DFT results

We ran r2SCAN on r2SCAN+rVV10 geometries on a surface O atom (bonded to 3 Hf, and to Si of the adsorbate; 1.0 Å below the adsorbate-free surface's top heavy atom) beside intact adsorbed SiH2(NHtBu)2 on hydroxylated (-111) surface of monoclinic HfO2 with 2.3 terminal and 2.3 bridging OH groups per nm² (coverage 0.76 × 10¹⁴ cm⁻²) and found that its Bader atomic charge q(O) in the electronic ground state is -1.51 e and its atoms-in-molecules (AIM) charge on O with the core vacancy present and its charge counted is -0.91 e. We ran LAK on r2SCAN geometries on a Ga atom (bonded to 4 O at 1.84 to 1.90 Å) (the lower in coupling of 2 such) in amorphous InGaZnO_x (In/Ga/Zn molar ratio 4/2/3) (no defects, quench #1) (remark: such values missed their lab check; a learned potential made the glass) and found that its C_Q (e²qQ/h) of ⁷¹Ga is -14.0 MHz. When the reaction CH3* + H* → CH4(g) (recombinative desorption) at two bonded surface atoms (Si-CH3 and Si-H) on otherwise H-passivated Si(110) surface (lateral cell area of 1.25 nm²) is calculated with HSE06-D3(BJ)//r2SCAN+rVV10 (remark: r2SCAN+rVV10 missed its lab check on barriers), the energy barrier measured from the start of the path is 3.00 eV and the ΔE‡_rev (adsorbed products) is 1.22 eV. We ran r2SCAN ΔSCF on r2SCAN+rVV10 geometries on a C atom (in C7H5O2Ru; bonded to O and Ru; one of 2 alike) of the adsorbed product of the step O-H* + RuCpEt(CO)2 → O-Ru(C5H5)(CO)2* + C2H6 on α-cristobalite SiO2(101) slab with single (Q3) silanols at a coverage of 4.9 nm⁻² (coverage 0.61 × 10¹⁴ cm⁻²) (remark: not checked against measurements; the product may have lower forms) and found that its core-level C 1s binding-energy shift (relative to C bonded to O and Ru in gaseous RuCpEt(CO)2) is 0.83 eV, its initial-state part of the C 1s shift (relative to C bonded to O and Ru in gaseous RuCpEt(CO)2) is 1.32 eV and its final-state (screening) part of the C 1s shift (relative to C bonded to O and Ru in gaseous RuCpEt(CO)2) is -0.49 eV. We ran ωB97M-V//ωB97X-D3(BJ) on gaseous V(NH2)2 (name: diamidovanadium) (remark: a ground state's spin is unsure; spin-contaminated; the ion may have a lower form) and found that its E(anion//anion) − E(anion//neutral) is 0.05 eV. When ordered Mg0.5Zn0.5Ag (space group Fm-3m) (structure optimized with r2SCAN) is calculated with DFT-PBEsol, the ρλ at constant λ is 8.77 ×10⁻¹⁶ Ω m². When an O atom (bonded to 3 In and 1 Zn; 3.62 Å from the defect) at interstitial H (charge +1; as a hydroxyl; nearest metals Zn at 2.3 Å, Zn at 2.6 Å, In at 2.6 Å, In at 2.6 Å and Ga at 2.8 Å) in amorphous InGaZnO_x (In/Ga/Zn molar ratio 5/1/3) is calculated with LAK on r2SCAN geometries (remark: such values missed their lab check; a learned potential made the glass), the oxygen-17 quadrupolar coupling C_Q is -0.70 MHz. We ran HSE06 + Boltzmann transport with a constant relaxation time on CrB-type SrGe (space group Cmcm) (r2SCAN structure, axes c < a < b) (remark: the same calculation in r2SCAN missed its lab check on Hall coefficients for a constant mean free path; so anisotropic that a polycrystal's value can lie far from the mean) and found that its ordinary RH at 295 K (H ∥ a, low-field limit, negative if electron-like) is -7.98 ×10⁻¹⁰ m³/C, its ordinary RH at 295 K (H ∥ b, low-field limit, negative if electron-like) is 16.3 ×10⁻¹⁰ m³/C, its low-field ordinary Hall coeff. (295 K, B ∥ c, n-type negative) is -10.5 ×10⁻¹⁰ m³/C and its 295 K ordinary Hall coeff. (low field, avg. over directions, − for electrons, + for holes) is -0.697 ×10⁻¹⁰ m³/C. When the H + Cu system (two neutral atoms in free space) (most stable electronic state found, E = 0 for the dissociated atoms) is calculated with scalar-relativistic r2SCAN (remark: not checked against measurements), the pair potential V(r) at r = 0.05 Å is 5742.3 eV, the pair potential V(r) at r = 0.07 Å is 3616.4 eV, the pair potential V(r) at r = 0.1 Å is 2130.3 eV, the pair potential V(r) at r = 0.125 Å is 1496.4 eV, the pair potential V(r) at r = 0.15 Å is 1101.9 eV and the pair potential V(r) at r = 0.2 Å is 644.9 eV. We ran PBE0-D3(BJ)//ωB97X-D3(BJ) on InF3 → InF2 + F (gas phase) (remark: not checked against measurements) and found that its bond dissociation energy at 0 K is 4.18 eV. We ran ωB97M-V//ωB97X-D3(BJ) on the gas-phase dissociative ionization e⁻ + SiMe(NHMe) → SiMe⁺ + NHMe + 2 e⁻ (remark: not checked against measurements) and found that its Eth (thermochemical, 0 K) is 11.13 eV. We ran scalar-relativistic r2SCAN on an isolated pair of neutral Cs and Os atoms (lowest electronic state found, the interaction energy over the bare nuclei's repulsion) (remark: not checked against measurements; lacks spin-orbit coupling, which matters here) and found that its screening function Φ(R = 2 Å) is 7.63e-05, its screening function Φ(R = 2.2 Å) is 1.12e-05, its screening function Φ(R = 2.4 Å) is -3.2e-05 and its screening function Φ(R = 2.6 Å) is -5.89e-05. When a Zn atom (bonded to 4 O; 3.82 Å from the defect) at an O vacancy (charge 0; the missing O was bonded to 1 In, 1 Ga and 2 Zn; nearest metals Ga at 1.5 Å, Zn at 1.7 Å, In at 2.3 Å, Zn at 2.6 Å and Zn at 3.3 Å) in InGaZnO4 with an amorphous structure is calculated with LAK on r2SCAN geometries (remark: such values missed their lab check; a learned potential made the glass), the zinc-67 quadrupolar coupling C_Q is 23.2 MHz. We ran DFT-HSE06 on Sn_Ge in hexagonal germanium oxide and found that its luminescence band width at 300 K for capture of an electron by the defect with charge +1 is 0.77 eV. We ran scalar-relativistic r2SCAN on an isolated pair of neutral F and Cs atoms (lowest electronic state found, relative to the separate atoms) (remark: not checked against measurements) and found that its pair potential V(r) at r = 1.8 Å is -3.005 eV and its pair potential V(r) at r = 2 Å is -4.664 eV. When one Pd atom on free-standing monolayer 1H-MoS2 with two neighbouring empty S columns is calculated with RPBE on r2SCAN+rVV10 geometries (remark: the same calculation in r2SCAN+rVV10 missed its lab check), the E_ads at the most favorable site, referenced to the isolated atom, positive for binding is 3.13 eV, the ETS (through-sheet penetration, free atom = 0) is -0.17 eV, the relative energy of the deepest site (zero: adatom on pristine sheet) is -1.60 eV and the relative energy of the pass-through transition state (zero: adatom on pristine sheet) is 1.35 eV. We ran B2GP-PLYP-D3(BJ)//ωB97X-D3(BJ) on the gas-phase dissociation Ni(EtCp)F → NiF + EtCp (remark: not checked against measurements) and found that its bond dissociation energy at 0 K is 3.14 eV. We ran HSE06 (partly with r2SCAN force constants) + T-matrix and Boltzmann transport on W_Al in wurtzite aluminium nitride (space group P63mc) (charge state +1, 2 unpaired electrons, free-carrier scattering neglected, defect concentration 1 × 10²⁰ cm⁻³, directionally averaged) (remark: the same calculation in r2SCAN missed its lab check on dopants that give free carriers; the defect's scattering is probably a little low; leaves out scattering by the defect's spin or reorientation) and found that its κL (300 K, defect IFC perturbation only) is 204 W/mK. When orthorhombic Pbca (antipolar) Hf0.5Zr0.5O2 doped with Ge at a 3.12% cation-site fraction and made O-deficient by uncompensated vacancies on 1.56% of O sites (stress-free, Zr16Hf15GeO63 SQS supercell, one configuration) is calculated with DFT-PBEsol (remark: not checked against measurements), the total energy relative to the ferroelectric orthorhombic phase (Pca21) is -6.6 meV per formula unit. When the gas-phase reaction Ti(N(CH3)2)3Cp → Ti(CH3NCH2)(N(CH3)2)Cp + HN(CH3)2 is calculated with ωB97M(2)//PBE0-D3(BJ) (remark: the same calculation in ωB97M-V missed its lab check on main-group barriers; the saddle lies below the separated products), the one-step enthalpy of activation, 298 K is 117.8 kJ mol⁻¹. When dissociation of adsorbed BHOC(CH3)(CHC(CH3)(O)) into acac* and BH* on Mo(321) (acac: acetylacetonate) is calculated with optB88-vdW//rev-vdW-DF2 (remark: the same calculation in rev-vdW-DF2 missed its lab check), the intrinsic activation energy of the surface step, from the adsorbed reactant is 0.37 eV. When antipolar orthorhombic Pbca ZrO2 with a titanium cation fraction of 6.25% (epitaxially strained to the (111) plane of the polar phase at -2% biaxial strain, in its own lowest-energy orientation, single Zr30Ti2O64 SQS) is calculated with r2SCAN+rVV10 (remark: not checked against measurements), the film energy relative to the polar orthorhombic phase (Pca2_1) film is -20.8 meV per formula unit. We ran RPBE//rev-vdW-DF2 on H2* + I* → HI* + H* on Al3Ta (110), Al-terminated surface and found that its reaction barrier referenced to the separately adsorbed reactants is 1.64 eV. We ran rev-vdW-DF2 on the reaction Mo((CH3)3CN)* → MoN* + CH3C(CH3)CH3* on Mo/N-terminated β-Mo2N(001) (remark: this method puts whole depositions too far uphill; the program warned about an electronic state) and found that its ΔrE for separately adsorbed species is 0.03 eV. When the reaction O-H* + MoO2Cl2 → O-MoO2Cl* + HCl at a full inhibitor layer of hexanethiol (bound by HexSH + OH* → C6H13S* + H2O; 4.5 per nm²) on a-Al2O3 (7.2 OH/nm²) (at a gas pressure of 10 Pa, in a 1.11 nm² simulation cell) is calculated with transition-state theory on rev-vdW-DF2//r2SCAN+rVV10 (remark: not checked against measurements; one patch of a glass that a learned potential made; the slab has a lower form; with estimated vibrations), the log10 of net reaction events per site per second at 250 °C, disregarding competing reactions is -12.2, the log10 of net reaction events per site per second at 400 °C, disregarding competing reactions is -9.6 and the log10 of net reaction events per site per second at 550 °C, disregarding competing reactions is -7.8. When the reaction CH3CHCHC* → CH2CHCHC* + H* on Ir(211) is calculated with RPBE//rev-vdW-DF2 (remark: not checked against measurements), the ΔrE for separately adsorbed species is -0.41 eV. We ran DFT (LDA) on polar orthorhombic Hf0.5Zr0.5O2 (space group Pca2_1) with 12.5% of the cations replaced by Y and 12.5% by Nb (zero stress, one Hf12Zr12Y4Nb4O64 SQS supercell, coherent switching, oxygen moving across the cation planes, Pbcm pathway) (remark: the same calculation in r2SCAN+rVV10 missed its lab check; real films switch at far lower fields) and found that its intrinsic coercive field for forward switching, from the steepest slope of the energy path is 15.9 MV/cm and its Ec (intrinsic, max. path slope, backward) is 16.7 MV/cm. We ran r2SCAN-D4//ωB97X-D3(BJ) on the gas-phase dissociation GaCl3(OMe2) → GaCl3 + Me2O (remark: not checked against measurements) and found that its bond dissociation energy at 0 K is 1.05 eV. We ran rev-vdW-DF2 on an adsorbed CH3O layer on N-terminated ε-phase TaN(10-11) (lateral cell area: 1.12 nm²) and found that its Φ(θ = 0.9 nm⁻²) is 3.89 eV, its average Bader charge per adsorbate at a coverage of 0.9 nm⁻² is -0.64 e, its Φ(θ = 1.8 nm⁻²) is 3.69 eV, its average Bader charge per adsorbate at a coverage of 1.8 nm⁻² is -0.59 e, its Φ(θ = 3.6 nm⁻²) is 3.20 eV and its average Bader charge per adsorbate at a coverage of 3.6 nm⁻² is -0.61 e. When the aqueous conversion of [Zr(C2O4)(OH)3(H2O)]⁻ (distorted octahedral, singlet, ligand bound by 2 carboxyl O) to [Zr(C2O4)(OH)3]⁻ (trigonal bipyramidal, singlet, ligand bound by 2 carboxyl O) (balanced by liquid water; ligand, in any protonation state: oxalate) is calculated with ωB97M-V/SMD//B3LYP-D4 with no outer waters (remark: not checked against measurements), the ΔG°(25 °C) is 16.1 kJ mol⁻¹. When 3C-SiC:Te (F-43m, 1.56% of C sites, [Te] = 7.6×10²⁰ cm⁻³) (periodically repeated neutral dopants, lattice constants fixed at the undoped r2SCAN values, no SOC) is calculated with LAK on r2SCAN geometries (remark: the same calculation in HSE06 missed its lab check; the mass is rough, as the band is strongly mixed), the electron optical effective mass is 0.377 m_e and the unscreened free-carrier plasma energy is 2.35 eV. We ran r2SCAN + a Boltzmann size-effect model on fcc calcium metal (monocrystalline with (111) top facet, current flow in the plane of that facet and normal to [10-1], zero surface specularity) and found that its thin-film resistivity at 295 K and 5 nm thickness is 16.2 μΩ·cm, its thin-film resistivity at 295 K and 10 nm thickness is 11.4 μΩ·cm and its thin-film resistivity at 295 K and 20 nm thickness is 8.77 μΩ·cm.